When C on S's site next to O on S's site in 2H-MoS2 in P63/mmc is calculated with HSE06 hybrid DFT (remark: C_S–O_S(0) has its parts in two layers), the association energy for Fermi level at the valence band maximum (positive = bound) is 0.00 eV and the association energy for neutral pair from neutral constituents (positive = bound) is 0.00 eV. When the S_Cd defect in Cd4MgS5 in I-4, #82 is calculated with r2SCAN+rVV10 with HSE06 band edges, the ε(+2/+1) − Ev is 0.29 eV, the Ec − ε(+2/+1) is 2.30 eV, the ε(+1/0) − Ev is 0.80 eV, the Ec − ε(+1/0) is 1.78 eV, the ε(0/-1) − Ev is 1.75 eV and the Ec − ε(0/-1) is 0.84 eV. When S on O's site in Pr2(HPO3)3·H2O in P21/c (site 4e at 0.19 0.67 0.64, in equilibrium with the phases into which the crystal would decompose) is calculated with r2SCAN with HSE06 band edges (remark: further charges may be stable), the formation energy (EF = Eg/2) is 0.62 eV. We ran r2SCAN+rVV10 on the (001) KDy(C2O4)(SO4)·H2O surface in P2_1/c, #14 (O-terminated, with 2 H (out of DyH2), O, S, 2 O, O, Dy (out of DyH2) and O beneath, from the bulk band edges) (remark: 4f levels left out) and found that its E_vac − E_CBM is 4.26 eV. When MgAcGeBr in R-3m, #166 is calculated with r2SCAN+rVV10, the E_exfol is 12.5 meV Å⁻², the energy per atom required to isolate a layer from the bulk is 28 meV atom⁻¹ and the single-layer ionisation potential is 4.70 eV. We ran r2SCAN meta-GGA on the (120) MgCaOS surface in Pca2_1, #29 (CaS-terminated, with MgO beneath) and found that its shift of the outer Ca atoms toward the vacuum, relative to the slab midplane is -0.13 angstrom and its shift of the outer S atoms toward the vacuum, relative to the slab midplane is 0.03 angstrom. When Si2Te2I in P-1, #2 is calculated with r2SCAN+rVV10, the computed smallest direct gap including spin–orbit coupling (SOC) is 1.82 eV. We ran r2SCAN meta-GGA on the (001) TiAl3-type InPd3 surface in I4/mmm, #139 (terminated by 2 Pd, with PdIn beneath and, on the other side, PdIn-terminated, with 2 Pd beneath) and found that its average surface formation energy is 1.59 J/m² and its mean direction-averaged surface stress (tensile positive) is 2.5 N/m.